When interstitial Li in wurtzite GaN (space group P63mc) (charge +1) is calculated with r²SCAN, the distance from Li to N (the 3 nearest N) is 1.95 Å, the stretching force constant between Li and N (the 3 nearest N) is 2.7 eV/Å², the distance from Li to Ga (the 3 nearest Ga) is 2.32 Å, the stretching force constant between Li and Ga (the 3 nearest Ga) is 4.3 eV/Å², the distance from Li to Ga (the 4th to 6th nearest Ga) is 2.40 Å and the stretching force constant between Li and Ga (the 4th to 6th nearest Ga) is 3.4 eV/Å².